Computed values

With DFT (PBEsol), we obtain for Sr3ZrTi2O9 (No. 164) ([11-20], [0001] shear strain component = +1.5%) (remark: doubtful) a hole effective mass (harmonic mean over directions) of 1.184 m_0.

Calculations on LiOH (No. 129) (under biaxial strain of +2% in the (001) plane) with DFT-LDA yield a hole effective mass (harmonic mean over directions) of 1.691 m_0, an energy difference ΔE with respect to the unstrained lattice of 1.550 meV per atom and an average in-plane stress (tensile positive) of 1.569 GPa.

Calculations on a two-dimensional structure of SnO (uniaxial strain εyy = +1%, y in-plane and ⊥ shortest lattice vector) with WC yield a hole effective mass (harmonic mean over directions) of 0.938 m_0, an energy difference ΔE with respect to the unstrained lattice of -0.033 meV per atom and an in-plane uniaxial stress (+ tensile, − compressive) of 0.053 N/m.

Calculations on SnSi5C6 (No. 156) with GFN1-xTB (tight binding) yield a hole effective mass (harmonic mean over directions) of 1.214 m_0, a polycrystalline shear modulus in the Voigt-Reuss-Hill approximation of 124.3 GPa, a Hill-averaged Young's modulus of 309.1 GPa, a stiffness matrix element C11 of 397.1 GPa and a stiffness matrix element C12 of 127.8 GPa.

Calculations on NaLuTi2O6 (Amm2) (at 5 GPa) with AM05 yield a hole effective mass (harmonic mean over directions) of 1.436 m_0.

Calculations on GaAl2AsSb2 (No. 8) with DFT-LDA yield a hole effective mass (harmonic mean over directions) of 0.152 m_0, a polycrystalline shear modulus in the Voigt-Reuss-Hill approximation of 35.99 GPa, a Hill-averaged Young's modulus of 90.34 GPa, an isotropic Poisson ratio (VRH) of 0.255 and an empirically predicted hardness HV of 5.434 GPa.

Calculations on CaBrCl (No. 10) ((001) biaxial strain, ε∥ = +2.4%, ε⊥ = 0) with PBE+D3(BJ) yield a hole effective mass (harmonic mean over directions) of 2.132 m_0.

Calculations on HfTiI8 (No. 3) (-0.5% uniaxial deformation along [100]) with DFT (PBE) yield a hole effective mass (harmonic mean over directions) of 0.596 m_0.

With DFT-LDA, we obtain for GaAl4Sb5 (No. 8) (under biaxial strain of -2.4% in the (100) plane) a hole effective mass (harmonic mean over directions) of 0.139 m_0.

Calculations on W2Mo2S3Se5 (No. 156) ((0001) biaxial strain, ε∥ = +1.5%, ε⊥ = 0) with GFN1-xTB (tight binding) yield a hole effective mass (harmonic mean over directions) of 0.819 m_0, an energy difference ΔE with respect to the unstrained lattice of 4.831 meV per atom and an average in-plane stress (tensile positive) of 2.718 GPa.

With DFT-LDA, we obtain for fluorite-type SrF2 (remark: doubtful) a hole effective mass (harmonic mean over directions) of 2.024 m_0.

With PBE+D3(BJ), we obtain for CsBiF6 (No. 148) (remark: doubtful) a hole effective mass (harmonic mean over directions) of 5.603 m_0.